Compound, Symmetry, Case, Functional, Result
trigonal PbGeP2, No. 156, "-3.6% (0001) biaxial strain, out-of-plane dimension fixed", r2SCAN+D3(BJ), "energy relative to the unstrained cell 31.63 meV/atom; mean in-plane stress, positive in tension -5.460 GPa"
MoS2, -, "isolated sheet, uniaxial strain εxx = +3%, x ∥ shortest lattice vector", GGA-PBE, electron affinity 4.48 eV